Formula & System & Functional & Remark & Result \\
\hline
H2O2/HCl oxidation of the Ge-H bond in the SiGe cluster model GeH2(SiH3)-H, in water & concerted oxidation pathway, 3 extra explicit waters, 1 mol L⁻¹ pre-associated etchant & ωB97M-V/C-PCM//B3LYP-D4 & this method missed its lab check; the change with temperature is unreliable; B3LYP-D4 and ωB97M-V disagree, so the saddle may be misplaced; probably too high, as this functional overestimates saddles with a long O-O bond; ωB97M-V's barriers for Ge and SiGe are far above those from measured etch rates & log10 k (Eyring, per bond, k in s⁻¹, 80 °C, 1 M preassociated etchant) -7.9 \\
cleavage of the Si–Ge bond by aqueous OH⁻ in the Si(OH)F2-GeH3 cluster model of SiGe & 3 additional explicit water molecules, 1 M etchant, associative mechanism & PBE0-D3(BJ)/SMD//B3LYP-D4 & this method missed its lab check; the change with temperature is unreliable; ωB97M-V's barriers for Ge and SiGe are far above those from measured etch rates & log10 of the pseudo-first-order Eyring rate constant per bond in s⁻¹ at 80 °C and 1 mol/L etchant 5.6 \\
the aqueous cleavage of the Ge-O bond of GeH3-OH by OH⁻ & 3 further explicit waters, etchant at 1 mol/L, associative path & PBE0-D3(BJ)/SMD//B3LYP-D4 & this method missed its lab check; the change with temperature is unreliable & log10 of the pseudo-first-order Eyring rate constant per bond in s⁻¹ at 80 °C and 1 mol/L etchant 5.9 \\
splitting of the Zn(OH)(H2O)2-OSn(OH)3 cluster at its Zn-O linkage by OH⁻ in aqueous medium (model for IGZO, ITO and other In, Ga, Zn or Sn oxides) & 1 M etchant, +3 explicit H2O, hydrolytic cleavage & PBE0-D3(BJ)/SMD//B3LYP-D4 & this method missed its lab check; the change with temperature is unreliable; the metal has fewer neighbors than in many solids, so may react far more easily than its film; the metal may hold too few waters; ωB97M-V's barriers on metals are below measured ones; forms with a further bridge, which can be much lower, were left out & log10 of the pseudo-first-order Eyring rate constant per bond in s⁻¹ at 80 °C and 1 mol/L etchant 6.3 \\
cleavage of the Si–O bond by aqueous OH⁻ in the Si(OH)2F-OSiH3 cluster model of SiO2 & 6 additional explicit water molecules, 1 M etchant, associative mechanism & r2SCAN-D4/SMD//B3LYP-D4 & this method missed its lab check; the change with temperature is unreliable & log10 of the pseudo-first-order Eyring rate constant per bond in s⁻¹ at 80 °C and 1 mol/L etchant 5.0 \\
attack by H2O2, with retention of its O–O bond, that ruptures the Sc–O bond of a ScF2(H2O)-OSc(OH)2(H2O) cluster representing Sc2O3 in aqueous medium & explicit solvation by 3 further H2O, 1 mol dm⁻³ etchant, mechanism in which the metal first coordinates the new ligand & r2SCAN-D4/SMD//B3LYP-D4 & this method missed its lab check; the change with temperature is unreliable; the metal has fewer neighbors than in many solids, so may react far more easily than its film; the metal may hold too few waters; ωB97M-V's barriers on metals are below measured ones; forms with a further bridge, which can be much lower, were left out & log10 of the pseudo-first-order Eyring rate constant per bond in s⁻¹ at 80 °C and 1 mol/L etchant 7.1 \\
aqueous cleavage of the Si-O bond of Si(OH)2-O in the ring Si(OH)2O(SiH2O) (a cluster model of strained SiO2) by OH⁻ with N(CH3)4⁺ & 3 additional explicit water molecules, 1 M preassociated etchant, associative pathway & ωB97M-V/C-PCM//B3LYP-D4 & this method missed its lab check; the change with temperature is unreliable & log10 k (Eyring, per bond, k in s⁻¹, 80 °C, 1 M preassociated etchant) 6.8 \\
the aqueous cleavage of the Si-N bond of Si(NHSiH3)(NH2)2-NHSiH3 (a cluster model of silicon nitride) by HF2⁻ with NH4⁺ & 3 further explicit waters, etchant at 1 mol/L, its parts already together, associative path & PBE0-D3(BJ)/SMD//B3LYP-D4 & this method missed its lab check; the change with temperature is unreliable; probably overstates the barrier, as another protonated group would leave first; ωB97M-V's Si-N barriers are far below those from measured etch rates & log10 k (Eyring, per bond, k in s⁻¹, 80 °C, 1 M preassociated etchant) 5.8 \\
the aqueous cleavage of the Si-O bond of Si-OH at a corner of the cube Si8O12, whose other corners bear H (a cluster model of SiO2) by acid hydrolysis with H3O⁺ & 3 further explicit waters, etchant at 1 mol/L, associative path & r2SCAN-D4/SMD//B3LYP-D4 & this method missed its lab check; the change with temperature is unreliable; probably too high, as the hydronium must stay beside the bond & log10 of the pseudo-first-order Eyring rate constant per bond in s⁻¹ at 80 °C and 1 mol/L etchant -2.0; log10 of the pseudo-first-order Eyring rate constant per bond in s⁻¹ at 160 °C and 1 mol/L etchant -1.0 \\
the aqueous oxidation of the Si-Si bond of SiH(OSiH3)2-SiH3 (a cluster model of silicon's native oxide) by H2SO5 & 3 further explicit waters, etchant at 1 mol/L, its parts already together, one-step oxidation & r2SCAN-D4/SMD//B3LYP-D4 & this method missed its lab check; the change with temperature is unreliable & log10 k (Eyring, per bond, k in s⁻¹, 80 °C, 1 M preassociated etchant) -0.9; log10 k (Eyring, per bond, k in s⁻¹, 130 °C, 1 M preassociated etchant) -0.4 \\
the aqueous cleavage of the In-P bond of In(OH)2(H2O)-PH2 (a cluster model of InP) by acid hydrolysis with H3O⁺ & no further explicit waters, etchant at 1 mol/L, hydrolysis & ωB97M-V/C-PCM//B3LYP-D4 & this method missed its lab check; the change with temperature is unreliable; the metal has fewer neighbors than in many solids, so may react far more easily than its film; the metal may hold too few waters; with so few waters the barrier may be far off; ωB97M-V's barriers on metals are below measured ones & log10 of the pseudo-first-order Eyring rate constant per bond in s⁻¹ at 80 °C and 1 mol/L etchant -5.3; log10 of the pseudo-first-order Eyring rate constant per bond in s⁻¹ at 160 °C and 1 mol/L etchant -2.2 \\
aqueous cleavage of the Ti-N bond of Ti(OH)3-NHTi(OH)3 (a cluster model of the oxidised surface of a nitride of Ti) by HF2⁻ with NH4⁺ & extra explicit H2O: 3, etchant: 1 mol/L, preassociated, pathway: metal binds incoming ligand first & PBE0-D3(BJ)/SMD//B3LYP-D4 & this method missed its lab check; the change with temperature is unreliable; rough, as its top isn't a saddle; the metal has fewer neighbors than in many solids, so may react far more easily than its film; the metal may hold too few waters; ωB97M-V's barriers on metals are below measured ones; forms with a further bridge, which can be much lower, were left out & log10 k (Eyring, per bond, k in s⁻¹, 80 °C, 1 M preassociated etchant) 9.1 \\
hydrolytic cleavage of the silicon–germanium bond of the SiGe model compound SiH(GeH3)2-GeH3 facilitated by aqueous NH3 & reactants plus 3 explicit H2O, etchant conc. 1 M, direct non-adduct route & PBE0-D3(BJ)/SMD//B3LYP-D4 & this method missed its lab check; the change with temperature is unreliable; ωB97M-V's barriers for Ge and SiGe are far above those from measured etch rates & log10 of the pseudo-first-order Eyring rate constant per bond in s⁻¹ at 80 °C and 1 mol/L etchant 0.2 \\
the aqueous cleavage of the Si-Si bond of SiH(SiH3)2-SiH3 (a cluster model of silicon) by HF & 1 further explicit water, etchant at 1 mol/L, associative path & DLPNO-CCSD(T)/CBS//B3LYP-D4 plus ωB97M-V/SMD solvation & this method missed its lab check; the change with temperature is unreliable & log10 of the pseudo-first-order Eyring rate constant per bond in s⁻¹ at 80 °C and 1 mol/L etchant -14.7 \\
the aqueous cleavage of the Al-N bond of Al(OH)2(H2O)-NH2 (a cluster model of AlN) by OH⁻ & 3 further explicit waters, etchant at 1 mol/L, hydrolysis & PBE0-D3(BJ)/SMD//B3LYP-D4 & this method missed its lab check; the change with temperature is unreliable; the metal has fewer neighbors than in many solids, so may react far more easily than its film; the metal may hold too few waters; ωB97M-V's barriers on metals are below measured ones & log10 of the pseudo-first-order Eyring rate constant per bond in s⁻¹ at 80 °C and 1 mol/L etchant 12.2 \\
aqueous germanium–hydrogen bond oxidation in the Ge(SiH3)2(OH)–H cluster model of SiGe with H2O2 as the oxidant & microsolvated by 3 additional H2O, c(etchant) = 1 mol/L, oxidation in multiple steps & LC-ωPBE-D3(BJ)/SMD//B3LYP-D4 & this method missed its lab check; the change with temperature is unreliable; ωB97M-V's barriers for Ge and SiGe are far above those from measured etch rates & log10 of the pseudo-first-order Eyring rate constant per bond in s⁻¹ at 80 °C and 1 mol/L etchant -14.2 \\
aqueous Si-Ge scission with F⁻ as the etching species (SiH2(GeH3)-GeH3 cluster for SiGe) & 2 additional explicit water molecules, 1 M etchant, associative mechanism & PBE0-D3(BJ)/SMD//B3LYP-D4 & this method missed its lab check; the change with temperature is unreliable; ωB97M-V's barriers for Ge and SiGe are far above those from measured etch rates & log10 of the pseudo-first-order Eyring rate constant per bond in s⁻¹ at 80 °C and 1 mol/L etchant 0.7 \\
the aqueous cleavage of the Si-O bond of Si(OH)3-OH by acid hydrolysis with H3O⁺ & 6 further explicit waters, etchant at 1 mol/L, associative path & LC-ωPBE-D3(BJ)/SMD//B3LYP-D4 & this method missed its lab check; the change with temperature is unreliable; probably too high, as the hydronium must stay beside the bond & log10 of the pseudo-first-order Eyring rate constant per bond in s⁻¹ at 80 °C and 1 mol/L etchant 1.3; log10 of the pseudo-first-order Eyring rate constant per bond in s⁻¹ at 160 °C and 1 mol/L etchant 1.5 \\
aqueous-phase scission of the silicon–oxygen bond in Si(OSiH3)F2-OSiH3 (a molecular model for SiO2) by HF & 2 additional explicit water molecules, 1 M etchant, associative mechanism & ωB97M-V/SMD//B3LYP-D4 & this method missed its lab check; the change with temperature is unreliable & log10 of the pseudo-first-order Eyring rate constant per bond in s⁻¹ at 80 °C and 1 mol/L etchant 5.3 \\
attack by H2O2, with retention of its O–O bond, that ruptures the Hf–O bond of a Hf(OH)F2-OHf(OH)3 cluster representing HfO2 in aqueous medium & explicit solvation by 3 further H2O, 1 mol dm⁻³ etchant, mechanism in which the metal first coordinates the new ligand & ωB97M-V/C-PCM//B3LYP-D4 & this method missed its lab check; the change with temperature is unreliable; the metal has fewer neighbors than in many solids, so may react far more easily than its film; the metal may hold too few waters; ωB97M-V's barriers on metals are below measured ones; forms with a further bridge, which can be much lower, were left out & log10 of the pseudo-first-order Eyring rate constant per bond in s⁻¹ at 80 °C and 1 mol/L etchant 1.8 \\
H2O2-mediated cleavage of the Si-N bond of the silicon nitride cluster model SiF3-N(SiH3)2 in water, the O-O bond of H2O2 staying intact & 3 additional explicit water molecules, 1 M etchant, associative mechanism & LC-ωPBE-D3(BJ)/SMD//B3LYP-D4 & this method missed its lab check; the change with temperature is unreliable; ωB97M-V's Si-N barriers are far below those from measured etch rates & log10 of the pseudo-first-order Eyring rate constant per bond in s⁻¹ at 80 °C and 1 mol/L etchant 4.0 \\
P-O bond-breaking step in PSG wet etching by aqueous HF (cluster model PO(OH)2-OSi(OH)3) & 3 additional explicit water molecules, 1 M etchant, associative mechanism & r2SCAN-D4/SMD//B3LYP-D4 & this method missed its lab check; the change with temperature is unreliable & log10 of the pseudo-first-order Eyring rate constant per bond in s⁻¹ at 80 °C and 1 mol/L etchant -4.0 \\
Si-C bond cleavage of the Si(OH)3-C6H5 cluster by F⁻ in aqueous solution (pristine or plasma-exposed low-k film model) & 3 additional explicit water molecules, 1 M etchant, associative mechanism & ωB97M-V/C-PCM//B3LYP-D4 & this method missed its lab check; the change with temperature is unreliable & log10 of the pseudo-first-order Eyring rate constant per bond in s⁻¹ at 80 °C and 1 mol/L etchant -7.8 \\
In–Sb bond scission in In(OH)2(H2O)-SbH2, a molecular model of InSb, via acidic hydrolysis with H3O⁺ in water & 1 M etchant, +3 explicit H2O, hydrolytic cleavage & ωB97M-V/SMD//B3LYP-D4 & this method missed its lab check; the change with temperature is unreliable; the metal has fewer neighbors than in many solids, so may react far more easily than its film; the metal may hold too few waters; ωB97M-V's barriers on metals are below measured ones & log10 of the pseudo-first-order Eyring rate constant per bond in s⁻¹ at 80 °C and 1 mol/L etchant -7.3; Gibbs energy of activation at 160 °C taken as the largest increase from the reactants or any preceding minimum 140.1 kJ/mol; log10 of the pseudo-first-order Eyring rate constant per bond in s⁻¹ at 160 °C and 1 mol/L etchant -3.9 \\